DFT results

PBEsol gives diffusion of the interstitial H along the coincidence interface of Si-terminated CoSi2(111) with Ru(0001) (matched at 7:13 surface cells, rotated by 5.2°, Ru strained by 2% and 2%) (remark: the same calculation in r2SCAN missed its lab check; an idealized interface) an energy change on moving the defect from bulk CoSi2 to the boundary (negative if energetically favourable) of -0.75 eV.
RPBE predicts that diffusion of the interstitial H along the Σ3 (112)[1-10] symmetric tilt grain boundary in fluorite CoSi2 (remark: not checked against measurements) has an energy change on moving the defect from bulk CoSi2 to the boundary (negative if energetically favourable) of -0.43 eV.